First-principles data

gray antimony (Sb), neutral C interstitial defect, 32-atom supercell, referenced to the pure elements / DFT (PBEsol) / formation energy E_f: 3.68 eV
BiIn2SbTe6, neutral In-on-Te antisite (next to 2 Bi and 1 In) in a sheet, 20-atom cell, from the pure elements / DFT (PBE) / formation energy E_f: 1.14 eV